Calculations on Ti3Sb (space group Pm-3n) with r²SCAN yield a states at the Fermi level of 0.64 per eV per atom. Calculations on orthorhombic Ru$_{2}$CaCP (space group Cmcm) with r²SCAN yield a states at the Fermi level of 0.41 per eV per atom. With r²SCAN, we obtain for orthorhombic Ru$_{5}$VZr$_{6}$ (space group Immm) a states at the Fermi level of 0.34 per eV per atom. Calculations on orthorhombic Ga$_{3}$Rh$_{2}$Y (space group Cmcm) with r²SCAN yield a states at the Fermi level of 0.36 per eV per atom. Calculations on TiCr2 (space group Fd-3m) with r²SCAN yield a states at the Fermi level of 0.46 per eV per atom. Calculations on tetragonal Al$_{2}$Fe$_{2}$Mn$_{2}$CrW (space group P$\bar{4}$m2) with r²SCAN yield a states at the Fermi level of 0.83 per eV per atom. Calculations on Pd5InSe2 (space group I4/mmm) with r2SCAN+rVV10 yield a states at the Fermi level of 0.45 per eV per atom. Calculations on orthorhombic Sc$_{6}$PS$_{4}$ (space group Cmcm) with r²SCAN yield a states at the Fermi level of 0.53 per eV per atom. Calculations on trigonal Al$_{2}$CrV$_{6}$ (space group P$\bar{3}$m1) with r²SCAN yield a states at the Fermi level of 0.84 per eV per atom. Calculations on tetragonal GaRh$_{2}$Y$_{3}$ (space group P4/mmm) with r²SCAN yield a states at the Fermi level of 0.47 per eV per atom. With r²SCAN, we obtain for tetragonal PdRu$_{2}$Zr$_{3}$ (space group P4/mmm) a states at the Fermi level of 0.73 per eV per atom. Calculations on orthorhombic Zn$_{7}$Ir$_{5}$Sr (space group Imm2) with r²SCAN yield a states at the Fermi level of 0.46 per eV per atom.